Computed values

When Ba2MgAu in P4/mmm is calculated with HSE06, the DOS within ~0.2 eV of E_F is 0.890 states/eV per atom, the average electron speed at the Fermi level is 3.636 10⁵ m/s, the G_VRH is 11.68 GPa, the Hill-averaged Young's modulus is 29.67 GPa, the c11 is 40.03 GPa and the c12 is 12.08 GPa.
We ran HISS on AuAt in F-43m and found that its V/N is 37 A^3/atom.
When monoclinic AlCd4Ir4B in C2/m, #12 is calculated with BEEF-vdW, the V/N is 17 A^3/atom.
We ran r2SCAN on Al3InTe4 in I-42m and found that its V/N is 30 A^3/atom.
When tetragonal Ru2SrP2 in I4/mmm, #139 is calculated with PBEsol+DMFT, the calculated band gap is 0.0 eV.
We ran PBEsol on hexagonal AlHfTi6 in P-6m2, #187 and found that its softest optical mode frequency at q = 0 (negative if unstable) is 85.58 cm^-1.
When hexagonal InTi2C in P63/mmc, #194 (-1.5% strain applied along the [0001] axis) is calculated with r2SCAN+SOC, the V/N is 15 A^3/atom.
When trigonal GaInSe2 in P3m1, #156 (under an applied pressure of 1.5 GPa) is calculated with HSE06+D3, the calculated E_g^dir is 1.269 eV.
We ran r2SCAN+D3(BJ) on orthorhombic Ca2Sr2RbCs3As4 in Fmm2, #42 and found that its mean high-frequency relative permittivity is 5.416 and its polarization-averaged long-wavelength refractive index is 2.327.
When tetragonal CuTi3 in P4/mmm, #123 is calculated with PET-OMAD-S (machine-learned potential), the c44 is 70.53 GPa, the Voigt-Reuss-Hill Poisson ratio ν_VRH is 0.357, the longitudinal wave speed c_L in a polycrystal is 5.313 km s⁻¹, the speed of sound (shear waves, polycrystal) is 2.505 km s⁻¹ and the θ_D from the mean sound velocity is 338.9 K.
We ran PBEsol on Ti2WNi in Fm-3m and found that its DOS within ~0.2 eV of E_F is 0.488 states/eV per atom, its average electron speed at the Fermi level is 3.111 10⁵ m/s, its G_VRH is 83.91 GPa, its Hill-averaged Young's modulus is 219.5 GPa, its c11 is 303.8 GPa and its c12 is 133.5 GPa.
When ScIn3O6 in R3 is calculated with DD-RSH-CAM, the calculated E_g^dir is 4.918 eV.
When trigonal Sc2O2Se in P-3m1, #164 (-2% strain applied along the [0001] axis) is calculated with LC-ωPBE, the calculated E_g^dir is 7.725 eV, the E(ε) − E(0) is 3.933 meV atom⁻¹ and the uniaxial stress (tension positive) is -4.307 GPa.
When BeGaAlSe4 in I-4 (+0.8% biaxial strain in the (001) plane) is calculated with PET-OMAD-S (machine-learned potential), the softest optical mode frequency at q = 0 (negative if unstable) is 89.10 cm^-1.
We ran r2SCAN+rVV10 on Ba3Lu4O9 in R-3 and found that its ΔE_f is -3.6 eV atom⁻¹.
When tetragonal In3B2As5 in I-4m2, #119 is calculated with optB88-vdW, the DOS within ~0.2 eV of E_F is 0.066 states/eV per atom.